First-principles data

BaSrAg2Zn2 [P-3m1, no. 164] | PBEsol | bulk modulus B 36 GPa